Task: estimate the RPBE result for P substituting for C in rhombohedral TaZrC2 (space group R-3m, No. 166) (on 1 of 14 sublattice sites).
Answer: near-Fermi-level density of states (DOS, window half-width ≈ 0.4 eV) 0.289 states/eV per atom

Task: estimate the PBEsol result for a neutral Hf vacancy in HfC (space group I4/mmm) (under +0.5% of biaxial strain in the (001) plane, 32-atom cell).
Answer: near-Fermi-level density of states (DOS, window half-width ≈ 0.4 eV) 0.249 states/eV per atom

Task: estimate the PBEsol result for B substituting for C (site 2 of 2) in monoclinic NbTa2C3 (space group C2/m, No. 12) (on 1 of 15 sublattice sites).
Answer: near-Fermi-level density of states (DOS, window half-width ≈ 0.4 eV) 0.327 states/eV per atom

Task: estimate the revPBE result for a neutral Zn vacancy in LiZn (space group P4/mmm) (32-atom cell).
Answer: near-Fermi-level density of states (DOS, window half-width ≈ 0.4 eV) 0.297 states/eV per atom

Task: estimate the LDA result for TaReSi4 (space group P-1).
Answer: near-Fermi-level density of states (DOS, window half-width ≈ 0.4 eV) 0.218 states/eV per atom

Task: estimate the r2SCAN result for AlB2-type HfB2 (space group P6/mmm, No. 191).
Answer: near-Fermi-level density of states (DOS, window half-width ≈ 0.4 eV) 0.085 states/eV per atom

Q: What does PBEsol give for rhombohedral AuMg (space group R-3m, No. 166)?
A: The near-Fermi-level density of states (DOS, window half-width ≈ 0.4 eV) is 0.279 states/eV per atom.

Task: estimate the PBE+D3(BJ) result for a neutral Si interstitial in β-tin Si (space group I41/amd, No. 141) (simulation box of 32 atoms).
Answer: near-Fermi-level density of states (DOS, window half-width ≈ 0.4 eV) 0.345 states/eV per atom

Task: estimate the PBEsol result for tetragonal RuZrBa2O6 (space group P4/mmm, No. 123).
Answer: near-Fermi-level density of states (DOS, window half-width ≈ 0.4 eV) 0.380 states/eV per atom, spin polarisation near the Fermi level -1.89 % and largest atomic spin magnetic moment 0.607 μB

Task: estimate the PBEsol result for Fe substituting for Co (site 4 of 9) in trigonal Pd5Co9 (space group P3m1, No. 156) (11.1% Fe-doped).
Answer: near-Fermi-level density of states (DOS, window half-width ≈ 0.4 eV) 1.058 states/eV per atom, spin polarisation near the Fermi level -59.77 %, net spin magnetization integrated over the cell 18.11 μB and largest atomic spin magnetic moment 2.610 μB

Q: What does r2SCAN+rVV10 give for a neutral S vacancy (site 1 of 3) in trigonal SnNbS3Se (space group P3m1, No. 156) (simulation box of 24 atoms)?
A: The near-Fermi-level density of states (DOS, window half-width ≈ 0.4 eV) is 0.324 states/eV per atom.

In the lab, AlMn2V (Fm-3m) shows an ordered moment of 1.5 μB (L21, for Mn, 298 K, neutron powder diffraction).
Q: What does RPBE give for Heusler AlMn2V (space group Fm-3m, No. 225) (remark: doubtful)?
A: The near-Fermi-level density of states (DOS, window half-width ≈ 0.4 eV) is 0.620 states/eV per atom and the largest atomic spin magnetic moment is 1.590 μB.

Q: What does PBEsol give for Fe substituting for Co in cubic Co2Ta (space group Fd-3m, No. 227) (on 1 of 16 sublattice sites)?
A: The near-Fermi-level density of states (DOS, window half-width ≈ 0.4 eV) is 1.373 states/eV per atom, the spin polarisation near the Fermi level is -11.45 % and the largest atomic spin magnetic moment is 1.402 μB.

Q: What does LDA give for a neutral Mo-on-Si antisite defect (site 7 of 7) in rhombohedral Ni3CoMoSi7 (space group R3m, No. 160) (simulation box of 36 atoms)?
A: The near-Fermi-level density of states (DOS, window half-width ≈ 0.4 eV) is 0.460 states/eV per atom.

Task: estimate the LDA result for a neutral Hg vacancy in potarite (HgPd) (space group P4/mmm, No. 123) (simulation box of 32 atoms).
Answer: near-Fermi-level density of states (DOS, window half-width ≈ 0.4 eV) 0.284 states/eV per atom

Task: estimate the PBE result for 2H-Ag (at a (0001) biaxial strain of -0.75%).
Answer: near-Fermi-level density of states (DOS, window half-width ≈ 0.4 eV) 0.283 states/eV per atom

Q: What does r2SCAN give for cubic NiAsSe (space group P213, No. 198)?
A: The near-Fermi-level density of states (DOS, window half-width ≈ 0.4 eV) is 0.484 states/eV per atom.

Task: estimate the PBEsol result for monoclinic BiCu4AsP2S4 (space group Pm, No. 6).
Answer: near-Fermi-level density of states (DOS, window half-width ≈ 0.4 eV) 0.121 states/eV per atom and ΔH_mix relative to Cu4BiAs3S4 (Pm) and Cu4BiP3S4 (Pm) 4.346 meV per atom

Task: estimate the r2SCAN result for a neutral Pt-on-Ni antisite defect (site 2 of 3) in monoclinic PtNi3Si4 (space group Pm, No. 6) (simulation box of 32 atoms).
Answer: near-Fermi-level density of states (DOS, window half-width ≈ 0.4 eV) 0.265 states/eV per atom

Q: What does r2SCAN give for D022 Al3Ti?
A: The near-Fermi-level density of states (DOS, window half-width ≈ 0.4 eV) is 0.410 states/eV per atom.

Task: estimate the r2SCAN+SOC result for neutral interstitial H in orthorhombic Zr2CSi (space group Pmc21, No. 26) (simulation box of 32 atoms).
Answer: near-Fermi-level density of states (DOS, window half-width ≈ 0.4 eV) 0.298 states/eV per atom

Q: What does rev-vdW-DF2 give for a neutral Ti-on-Pt antisite (next to 3 S and 3 Se) in TiPt2S2Se4 (space group P3m1) (36-atom cell)?
A: The near-Fermi-level density of states (DOS, window half-width ≈ 0.4 eV) is 0.345 states/eV per atom.

Q: What does r2SCAN give for tetragonal In4CuAg (space group I422, No. 97)?
A: The near-Fermi-level density of states (DOS, window half-width ≈ 0.4 eV) is 0.361 states/eV per atom.

Task: estimate the LDA result for Sb substituting for Te (next to 3 Re) in trigonal MoReS2Te2 (space group P3m1, No. 156) (on 1 of 8 sublattice sites).
Answer: near-Fermi-level density of states (DOS, window half-width ≈ 0.4 eV) 0.317 states/eV per atom